Calculated properties

Calculations on a Ta atom (bonded to 4 N at 2.10 to 2.28 Å and 1 O at 2.16 Å; 2.3 Å from the defect's centre; in the electrode's outer plane) at an N vacancy (0.3 Å outside the electrode's outer plane) in a stack of amorphous HfO$_2$ sandwiched between TaN(001) electrodes with 4.8 additional O atoms/nm² with r2SCAN ΔSCF (remark: atoms' shifts narrowly missed their lab check; one small model of the interface; the stack has a lower, rebuilt form; includes a wider rearrangement of the stack; atoms move off their sites) yield a Ta 4f binding energy relative to gas-phase TaF$_5$ (solid referenced to the Fermi level, gas to the vacuum level) of -12.10 eV and a shift in the tantalum 4f binding energy from its average in the interior of the electrode in the structure without the defect of -0.24 eV.